Simulation summary

[DFT-LDA] MgAu2ZnAl(11-20) surface in P3m1, No. 156, 6.7 Å thick film: calculated bandgap = 0.00 eV
[HSEsol] Ti2CoNi in Amm2, No. 38 (remark: doubtful: it includes the strain energy of another functional's geometry): excess enthalpy over a mechanical mixture of Cmcm TiCo and Cmcm TiNi = 25.43 meV per atom
[rVV10] In4Te2SeS in R3m: calculated HOMO-LUMO gap = 0.022 eV
[GGA-PBEsol] Ti2TaWCo8Ni4 in Fmm2: formation energy from the elements = -0.29 eV/atom
[rVV10] WVS2Se2 in P3m1: electronic density of states near the Fermi level (within about 0.4 eV) = 0.282 states/eV per atom, degree of spin polarisation around EF = -34.80 %, max. atomic spin moment ms = 0.808 Bohr magnetons
[GGA-PBEsol] delafossite PdCoO2 in R-3m, (11-20) surface, 4.2 Å film: magnetic moment per atom = 0.33 μ_B/atom
[r²SCAN] TaW3MoN5 in P3m1, O substituting for N (site 1 of 5), 1 in 20: electronic density of states near the Fermi level (within about 0.4 eV) = 0.393 states/eV per atom
[rSCAN] W3P2N in P-62c (remark: doubtful: it includes the strain energy of another functional's geometry): formation energy from the elements = -0.11 eV/atom